First-principles data

Formula & Space group & System & Functional & Remark & Result \\
\hline
SrTl$_3$ & #221 & (111) facet, 14.1 Å film & vdW-DF3-opt1 & - & density of states N(E) averaged over approximately E$_F$ ± 0.2 eV 0.650 states/eV per atom \\
LuMn2Ge2 & I4/mmm & (100) surface, 3.8 Å film & r2SCAN & - & density of states N(E) averaged over approximately E$_F$ ± 0.2 eV 0.471 states/eV per atom; spin polarisation in the vicinity of the Fermi level 5.35 %; maximum local spin moment 3.885 μB \\
Pd$_2$AuBi & #225 & (110) facet, 4.6 Å film & r2SCAN & doubtful & density of states N(E) averaged over approximately E$_F$ ± 0.2 eV 0.668 states/eV per atom \\
Hf$_2$PdCu$_2$ & #127 & (100) facet, 13.6 Å film & vdW-DF & - & density of states N(E) averaged over approximately E$_F$ ± 0.2 eV 0.855 states/eV per atom \\
BaMgAgGe2 & I-4m2 & (100) surface, 4.5 Å film & PBEsol & doubtful & density of states N(E) averaged over approximately E$_F$ ± 0.2 eV 0.444 states/eV per atom \\
TiTa$_2$Ge$_2$ & #127 & (100) facet, 10.1 Å film & r2SCAN & - & density of states N(E) averaged over approximately E$_F$ ± 0.2 eV 0.713 states/eV per atom \\
AgCu$_2$ & #139 & - & r2SCAN & - & density of states N(E) averaged over approximately E$_F$ ± 0.2 eV 0.275 states/eV per atom; mean carrier speed at the Fermi energy 10.82 10⁵ m/s \\
Hf$_4$ZnAlN$_2$ & #187 & (11-20) facet, 6.4 Å film & r2SCAN & - & density of states N(E) averaged over approximately E$_F$ ± 0.2 eV 0.534 states/eV per atom \\
Sc2CuS & Cmcm & (110) surface, 10.5 Å film & r2SCAN & - & density of states N(E) averaged over approximately E$_F$ ± 0.2 eV 0.672 states/eV per atom \\
Ca$_6$Mg$_5$Al & #71 & (100) facet, 8.2 Å film & HSE06 & - & density of states N(E) averaged over approximately E$_F$ ± 0.2 eV 0.649 states/eV per atom \\
Zr3Fe2Cu & - & (110) film, about 9 Å thick, with Ag for the outermost Cu & PBEsol & - & density of states N(E) averaged over approximately E$_F$ ± 0.2 eV 0.855 states/eV per atom \\
NbW & #65 & - & WC & - & density of states N(E) averaged over approximately E$_F$ ± 0.2 eV 0.644 states/eV per atom; mean carrier speed at the Fermi energy 7.330 10⁵ m/s \\
V$_2$WSi$_2$ & #127 & (100) facet, 19.3 Å film & r2SCAN+SOC & - & density of states N(E) averaged over approximately E$_F$ ± 0.2 eV 0.694 states/eV per atom \\
UCuSb2 & P4/nmm & (100) surface, 8.6 Å film & optB86b-vdW+SOC & - & density of states N(E) averaged over approximately E$_F$ ± 0.2 eV 1.746 states/eV per atom; maximum local spin moment 1.832 μB; maximum absolute local orbital moment 2.814 μB \\
ordered Ta$_{0.2}$Nb$_{0.8}$Mo & #123 & (110) facet, 6.8 Å film & PBEsol & - & density of states N(E) averaged over approximately E$_F$ ± 0.2 eV 1.184 states/eV per atom \\
Pt$_2$Pd$_7$ & #162 & (11-20) facet, 4.8 Å film & r2SCAN & - & density of states N(E) averaged over approximately E$_F$ ± 0.2 eV 1.669 states/eV per atom \\
CaNiCN & #129 & (100) facet, 5.1 Å film & r2SCAN & doubtful & density of states N(E) averaged over approximately E$_F$ ± 0.2 eV 0.462 states/eV per atom \\
RuPtNiAl$_3$ & #99 & (110) facet, 8.6 Å film & r2SCAN+rVV10 & - & density of states N(E) averaged over approximately E$_F$ ± 0.2 eV 0.274 states/eV per atom \\
TiNb3C2N2 & I4/mmm & (100) surface, 8.8 Å film & optB88-vdW & - & density of states N(E) averaged over approximately E$_F$ ± 0.2 eV 0.520 states/eV per atom \\
Ta$_2$W & - & (110)-cut slab, about 9 Å thick ({611} on the underlying cubic axes), with Mo for the outermost W & HSE06 & - & density of states N(E) averaged over approximately E$_F$ ± 0.2 eV 0.704 states/eV per atom \\
Zr6Ti12O & R-3m & (0001) surface, 9.6 Å film & HISS & - & density of states N(E) averaged over approximately E$_F$ ± 0.2 eV 1.078 states/eV per atom \\
IrCu & - & (100) film, about 11 Å thick ({111} on the underlying cubic axes), with Al for the outermost Cu & r2SCAN & - & density of states N(E) averaged over approximately E$_F$ ± 0.2 eV 0.850 states/eV per atom \\
CaAlSi & #109 & (100) facet, 12.6 Å film & r2SCAN & - & density of states N(E) averaged over approximately E$_F$ ± 0.2 eV 0.368 states/eV per atom \\
Ca$_2$Pd$_6$Si & #166 & (0001) facet, 10.1 Å film & PBEsol & - & density of states N(E) averaged over approximately E$_F$ ± 0.2 eV 0.318 states/eV per atom \\